[r2SCAN+rVV10] Fm-3m Co(111) on P63/mmc Zr3Al3C5(0001): work of separation = 3.33 J m⁻², minimum distance across the interface d_min = 2.37 Å, work function difference (Co minus Zr₃Al₃C₅) = 2.28 eV
[r2SCAN+rVV10] Mo₃B₂(201) grown on TiN(100): work of separation = 2.32 J m⁻², minimum distance across the interface d_min = 1.54 Å, work function difference (Mo₃B₂ minus TiN) = 1.94 eV
[r2SCAN+rVV10] RuB₂(110) grown on PtSi(101): work of separation = 2.92 J m⁻², minimum distance across the interface d_min = 2.04 Å, work function difference (RuB₂ minus PtSi) = 0.266 eV
[r2SCAN+rVV10] Fd-3m ZnCr2O4(100) on R-3m NaYS2(10-14): work of separation = 1.31 J m⁻², minimum distance across the interface d_min = 2.15 Å, dipole potential step across the interface = 1.04 eV
[r2SCAN+rVV10] Fm-3m PrH2(111) on Fm-3m LaH2(111), fit 2: work of separation = 0.901 J m⁻², minimum distance across the interface d_min = 2.37 Å, work function difference (PrH₂ minus LaH₂) = 0.218 eV
[r2SCAN+rVV10] SrZn₂P₂(101̄1) grown on ScAlN₂(010) [wurtzite (10-10)]: work of separation = 1.35 J m⁻², minimum distance across the interface d_min = 1.89 Å, dipole potential step across the interface = 0.839 eV
[r2SCAN+rVV10] Fm-3m ScAs(100) on Pmmn Ag3Sn(001): work of separation = 0.902 J m⁻², minimum distance across the interface d_min = 2.59 Å, work function difference (ScAs minus Ag₃Sn) = -0.0677 eV
[r2SCAN+rVV10] Li₃P(0001) grown on hexagonal MoTe₂(0001): work of separation = 0.375 J m⁻², minimum distance across the interface d_min = 2.94 Å, dipole potential step across the interface = -1.21 eV
[r2SCAN+rVV10] Fm-3m LiF(100) on Pna21 BiInO3(100): work of separation = 0.480 J m⁻², minimum distance across the interface d_min = 1.97 Å, dipole potential step across the interface = -0.168 eV
[r2SCAN+rVV10] Ni(111)/Sr₂TiO₄(001) (remark: this method failed a lab check: a work of adhesion's change between two substrates): work of separation = 1.14 J m⁻², adhesion work (no more than twice the surface energy of the metal) = 1.14 J m⁻², contact angle θ = 123 deg
[r2SCAN+rVV10] CoSi₂(111) grown on Ir₄Si₅(101̄): work of separation = 3.03 J m⁻², minimum distance across the interface d_min = 2.22 Å, work function difference (CoSi₂ minus Ir₄Si₅) = 0.601 eV
[r2SCAN+rVV10] I41/a ZrGeO4(001) on Fm-3m RbBr(100): work of separation = 0.372 J m⁻², minimum distance across the interface d_min = 2.99 Å, dipole potential step across the interface = 1.26 eV
[r2SCAN+rVV10] Al(111) grown on Pd₃Sn(111): work of separation = 3.28 J m⁻², minimum distance across the interface d_min = 2.57 Å, work function difference (Al minus Pd₃Sn) = -0.600 eV
[r2SCAN+rVV10] Fm-3m CsF(100) on Fm-3m SrS(100): work of separation = 0.610 J m⁻², minimum distance across the interface d_min = 2.64 Å, dipole potential step across the interface = -2.31 eV
[r2SCAN+rVV10] FeAs₂(010) grown on ScAlO₃(001): work of separation = 1.22 J m⁻², minimum distance across the interface d_min = 1.92 Å, dipole potential step across the interface = 0.603 eV
[r2SCAN+rVV10] YZn(110) grown on cubic HfO₂(110) (remark: this method failed a lab check: work of separation): work of separation = 2.70 J m⁻²
[r2SCAN+rVV10] Ag(111) grown on Ga₂Te₅(121), coincidence cell 2 (remark: this method failed a lab check: work of separation): work of separation = 1.09 J m⁻²
[r2SCAN+rVV10] Pt(100) grown on Cu₂CdSiTe₄(001) (remark: this method failed a lab check: work of separation): work of separation = 2.28 J m⁻²
[r2SCAN+rVV10] LaMg(100) grown on Cs(110), coincidence cell 3: work of separation = 0.490 J m⁻², minimum distance across the interface d_min = 3.68 Å, work function difference (LaMg minus Cs) = 1.37 eV
[r2SCAN+rVV10] TaIr₃(110) grown on GdScO₃(100) (remark: this method failed a lab check: work of separation): work of separation = 2.69 J m⁻²
[r2SCAN+rVV10] MoO₃(100) grown on Ba₄Sb₂O(001): work of separation = 1.43 J m⁻², minimum distance across the interface d_min = 2.82 Å, dipole potential step across the interface = 3.14 eV
[r2SCAN+rVV10] cubic GaN(111)B grown on MoSe₂(0001), coincidence cell 2: work of separation = 0.515 J m⁻², minimum distance across the interface d_min = 2.88 Å, dipole potential step across the interface = 0.339 eV
[r2SCAN+rVV10] Cmc21 MoP2(021) on I4/mcm Cr5B3(101), fit 4: work of separation = 3.81 J m⁻², minimum distance across the interface d_min = 2.10 Å, work function difference (MoP₂ minus Cr₅B₃) = 0.263 eV
[r2SCAN+rVV10] YCu₅(0001) grown on c-BN(111)B (remark: this method failed a lab check: work of separation): work of separation = 2.88 J m⁻²